Computed values

At the optB88-vdW level, CoNi2CuAl4 in No. 47 shows a density of electronic states g(E) within roughly 0.2 eV on either side of the Fermi level of 0.482 states/eV per atom.
According to r2SCAN+D3(BJ), MgBiSbF8 in No. 8 has an average volume per atom of 14.0 Å3/atom.
At the PBEsol level, AuNi2Sn in No. 123 shows a lowest ω_opt(Γ) (< 0 if imaginary) of 63.52 cm^-1.
According to RS-DDH, ScYTl2Te3S in Pm has a computed VBM–CBM gap of 1.28 eV.